Computed values

| Formula | System | Theory | Remark | Ir 4f7/2 binding energy (referenced to the Fermi level, calibrated to one measured line) [eV] | Ir 4f7/2 core-level shift with respect to the substrate line [eV] | Initial-state component of the Ir 4f7/2 binding energy shift with respect to the substrate line [eV] | Final-state (screening) contribution to the Ir 4f7/2 binding energy shift from the substrate line [eV] |
|---|---|---|---|---|---|---|---|
| Ir(111)-(2×2) with 0.25 ML of O in fcc sites | surface Ir atom (bonded to 9 Ir, and to O of the adsorbate; 1.2 Å below the adsorbate-free surface's top heavy atom) beside intact adsorbed SiMe3(OH), coverage 0.98 per nm² | r²SCAN ΔSCF on r²SCAN+rVV10 geometries | its lab check passed, but had no case like this | 60.46 | -0.35 | -0.36 | 0.01 |